Simulation summary

| crystal | space group | system | method | remark | result |
|---|---|---|---|---|---|
| N$_{2}$STe$_{2}$Y$_{4}$ | C2/m | uniaxial strain ε = +0.8% along [001] | DFT (r2SCAN) | - | volume 24.4 Å³ per atom |
| InNi$_{4}$SbSn$_{2}$ | I4/mmm | - | rev-vdW-DF2 | doubtful: it includes the strain energy of another functional's geometry | formation energy 0.06 eV per atom |
| ordered Cs$_{0.5}$K$_{2.5}$P | P3m1 | - | hybrid DFT (HSE06) | - | volume 37.3 Å³ per atom |
| AgF$_{6}$HoRb$_{2}$ | I4/m | at the lattice parameters of Rb$_{2}$NaHoF$_{6}$ | CAM-B3LYP | - | largest spin moment on one atom 3.926 μB |